Simulation summary

Task: estimate the DFT (r2SCAN) result for ZrTiCuGa (space group F-43m).
Answer: ΔEf -0.33 eV per atom

Task: estimate the r2SCAN+rVV10 result for B2I4Br2 (space group Pm).
Answer: ΔEf -0.22 eV per atom

Q: What does r2SCAN+rVV10 give for Ga3In2As3S3 (space group Pmm2)?
A: The ΔEf is -0.56 eV per atom.

Task: estimate the r2SCAN+rVV10 result for NaTlGeCl4 (space group P21/m).
Answer: ΔEf -1.30 eV per atom